Simulation summary

an extra Ni atom in amorphous Al2SiO5 (charge +1, mean over cells) was studied in DFT (r2SCAN) (remark: a learned potential made the glass), where its Bader atomic charge of Ni at the TS of the hop equals 0.71 e, its total magnetic moment at the transition state of migration equals 1 μB, its distance between Ni and the closest neighboring atom in the activated state of migration equals 1.98 Å and its strain energy of the glass at the transition state of migration equals 1.27 eV.
Within DFT (r2SCAN), an extra Ni atom in amorphous La2Si2O7 (charge 0, mean over cells' lowest sites) (remark: a learned potential made the glass) is found to have a q_Bader(Ni) of 0.18 e and a total spin moment of the cell of 0.0 μB.
Within DFT (r2SCAN), the point defect Ni_Si in zirconium disilicide (space group Cmcm, no. 63) (lowest-energy inequivalent site) is found to have a Ni Bader charge of -1.05 e, a Ni magnetic moment of 0 μB, a V_rel of -1.1 Å³, a shortest Ni-Si interatomic distance of 2.21 Å and a shortest Ni-Zr interatomic distance of 2.75 Å.
an extra Ni atom in amorphous Al3O3N (charge 0, mean over cells' lowest sites) was studied in DFT (r2SCAN) (remark: a learned potential made the glass), where its q_Bader(Ni) equals -0.12 e and its total spin moment of the cell equals 0.0 μB.
Within r2SCAN on r2SCAN+rVV10 geometries, a surface Ni atom (bonded to H and 9 Ni; level with the adsorbate-free surface's top heavy atom; one of 2 alike) beside the adsorbed product of the step NH3 → NH2* + H* (NH3 dissociates at a bond to H) on adsorbate-free Ni(111) (adsorption density 1.20 nm⁻²) (remark: the product may have lower forms) is found to have an initial-state Bader charge of Ni (no core hole) of 0.03 e, a Bader charge on core-ionised Ni, counting the hole's positive charge of 0.19 e, a local spin moment m_s(Ni) in the ground state of 0.60 μB, a local spin moment m_s(Ni) with the core hole present of -0.04 μB and a range of initial-state Ni 2p3/2 core-level shifts among like atoms (max − min) of 0.05 eV.
Vacancy-mediated migration of Ni in molybdenum phosphide (space group P-6m2, no. 187) (Mo-site substitutional–vacancy pair, vacancy also on the Mo site) was studied in DFT (r2SCAN), where its QTAIM (Bader) net atomic charge of Ni at the saddle point equals 0.26 e, its local magnetic moment on Ni in the transition state equals 0.05 μB, its defect relaxation volume in the saddle-point configuration equals 1.6 Å³ and its shortest Ni-P interatomic distance at the saddle point equals 2.28 Å.